## α-cristobalite SiO2(101) with 4.9 single silanols per nm², C atom (in a molecule with no bond to the surface; bonded to 3 H and C; one of 3 alike) of intact adsorbed (2,4-dimethylpentadienyl)(ethylcyclopentadienyl)ruthenium, coverage 0.61 per nm²
r2SCAN ΔSCF on r2SCAN+rVV10 geometries results
remark: its lab check passed, but had no case like this
C 1s BE (vs. E_vac of the adsorbate-free surface, one-point calibration to experiment): 290.20 eV

## adsorbate-free W (110) facet, C atom (in C8H24N4Ta; bonded to 3 H and N; C-N 1.47 Å; one of 6 alike) of reacted Ta(NMe2)5 (split into C8H24N4Ta (on W) and C2H6N (on W)), surface concentration Γ = 0.88 nm⁻²
RPBE ΔSCF on r2SCAN+rVV10 geometries results
remark: its lab check passed, but had no case like this; other products may be lower
E_B(C 1s) (E_F = 0, calibrated to one experimental line): 285.29 eV